crystal & symmetry & method & remark & heat of formation [eV atom⁻¹] \\
\hline
Zn2CdS2Se & Cmc2_1, orthorhombic & GGA-PBEsol & - & -0.7 \\
Ta2Ni3Rh & Amm2, orthorhombic & r2SCAN meta-GGA & - & -0.4 \\
WTe3O12 & R-3, rhombohedral & DFT-LDA & doubtful: it includes the strain energy of another functional's geometry & -1.6 \\
In3Ga5N4As4 & P3m1, trigonal & DFT-LDA & doubtful: it includes the strain energy of another functional's geometry & -0.1 \\
Ta3NbCo4P4 & Pm, monoclinic & SOGGA11 & - & -0.8 \\
PtAgHg3Cu3 & Pmmm, orthorhombic & r2SCAN meta-GGA & - & 0.1 \\
Rh4BiP3S4 & R3, rhombohedral & GGA-PBEsol & - & -0.7 \\
NiSnSb & R-3m, rhombohedral & DFT-LDA & - & -0.1 \\
ScRhPtSn & I-4m2, tetragonal & r2SCAN+D3(BJ) & - & -1.0 \\
Zr5AgIn4 & P4/mmm, tetragonal & r2SCAN+rVV10 & - & -0.4 \\
ordered Ba0.25Ca0.75O & Pm-3m, cubic & SevenNet-0 (machine-learned potential) & - & -2.7 \\
NbMoS2Se2 & Imm2, orthorhombic & r2SCAN meta-GGA & doubtful: it includes the strain energy of another functional's geometry & -1.0 \\